Calculated properties

HSE06 on r2SCAN geometries predicts that an In atom (bonded to 5 O at 2.09 to 2.20 Å) in non-crystalline InGaZnO4 formed by cooling at 270 kelvin per picosecond (defect-free, quenched sample 6) (remark: such values missed their lab check, which had only other elements; a learned potential made the glass) has a ¹¹⁵In NMR quadrupolar coupling parameter C_Q of 183 MHz.
HSE06 on r2SCAN geometries predicts that an In atom (bonded to 6 O; 3.78 Å from the defect) at interstitial H (charge -1; as a hydroxyl; nearest metals Ga at 2.5 Å, In at 2.7 Å, In at 3.0 Å, In at 3.0 Å and In at 3.3 Å) in amorphous In-Ga-Zn oxide (In:Ga:Zn = 3:1:1) (remark: such values missed their lab check, which had only other elements; a learned potential made the glass; it may ionize in a larger cell; metals trap two of the electrons, and in HSE06 such forms are almost never as stable as charge +1; includes a lasting rearrangement of the glass; the sign means little, as η is near 1) has a ¹¹⁵In NMR quadrupolar coupling parameter C_Q of 222 MHz.
HSE06 on r2SCAN geometries gives an In atom (bonded to 5 O; 3.87 Å from the defect) at interstitial H (charge -1; as H on metal; nearest metals Zn at 1.6 Å, In at 1.8 Å, In at 3.0 Å, Ga at 3.2 Å and In at 3.2 Å) in amorphous In-Ga-Zn oxide (In:Ga:Zn = 4:1:1) (remark: such values missed their lab check, which had only other elements; a learned potential made the glass; usually not the lowest form at this charge) a ¹¹⁵In NMR quadrupolar coupling parameter C_Q of -219 MHz.
LAK on r2SCAN geometries predicts that an In atom (bonded to 6 O at 2.10 to 2.21 Å) in amorphous phase of In-Ga-Zn-O with 4:2:3 cation stoichiometry (defect-free, quenched sample 4) (remark: such values missed their lab check, which had only other elements; a learned potential made the glass) has a ¹¹⁵In NMR quadrupolar coupling parameter C_Q of 115 MHz.
r2SCAN with semicore states gives an In atom (bonded to 6 O at 2.12 to 2.42 Å) in amorphous phase of In-Ga-Zn-O with 3:1:2 cation stoichiometry (defect-free, quenched sample 6) (remark: such values missed their lab check, which had only other elements; a learned potential made the glass) a ¹¹⁵In NMR quadrupolar coupling parameter C_Q of -115 MHz.
LAK on r2SCAN geometries predicts that an In atom (bonded to 4 O; 2.60 Å from the defect) at interstitial H (charge +1; as a hydroxyl; nearest metals In at 2.6 Å, In at 2.8 Å, In at 2.8 Å, In at 3.0 Å and Ga at 3.1 Å) in amorphous phase of In-Ga-Zn-O with 2:1:1 cation stoichiometry (remark: such values missed their lab check, which had only other elements; a learned potential made the glass) has a ¹¹⁵In NMR quadrupolar coupling parameter C_Q of 183 MHz.
r²SCAN gives an In atom (neighbours O at 2.10, 2.16, 2.17 and 2.36 Å; H at 1.85 Å; nearest metal Zn at 2.96 Å; 1.85 Å from the defect) at an O vacancy holding one H (charge -1; as H on metal; the missing O was bonded to 3 In and 1 Zn; nearest metals In at 1.7 Å, In at 2.0 Å, In at 2.3 Å, In at 3.5 Å and In at 3.9 Å) in amorphous phase of In-Ga-Zn-O with 10:1:1 cation stoichiometry (remark: such values missed their lab check, which had only other elements; a learned potential made the glass; it may ionize in a larger cell; metals trap two of the electrons, and in HSE06 such forms are almost never as stable as charge +1) a ¹¹⁵In NMR quadrupolar coupling parameter C_Q of -133 MHz and an electric field gradient asymmetry parameter of 0.67.
HSE06 on r2SCAN geometries predicts that an In atom (bonded to 5 O; 2.73 Å from the defect) at interstitial H (charge -1; as H on metal; nearest metals Zn at 1.7 Å, In at 1.8 Å, In at 2.7 Å, Zn at 3.3 Å and In at 3.4 Å) in amorphous phase of In-Ga-Zn-O with 1:3:6 cation stoichiometry (remark: such values missed their lab check, which had only other elements; a learned potential made the glass; usually not the lowest form at this charge) has a ¹¹⁵In NMR quadrupolar coupling parameter C_Q of 200 MHz.
LAK on r2SCAN geometries gives an In atom (bonded to 5 O; 3.52 Å from the defect) at an O vacancy (charge 0; the missing O was bonded to 1 In and 2 Ga; nearest metals Ga at 2.0 Å, In at 2.0 Å, Ga at 2.7 Å, Ga at 3.2 Å and In at 3.5 Å) in amorphous indium gallium oxide with an atomic In:Ga ratio of 3:1 (remark: such values missed their lab check, which had only other elements; a learned potential made the glass) a ¹¹⁵In NMR quadrupolar coupling parameter C_Q of -191 MHz.